Calculated properties

ordered Al₀.₅Ga₀.₅P₀.₂₅Sb₀.₇₅ in Amm2, #38 by DFT (r2SCAN) (remark: doubtful: it includes the strain energy of another functional's geometry) -> formation energy referenced to the Amm2 phases of Ga₄PSb₃ and Al₄PSb₃ 5.853 meV atom⁻¹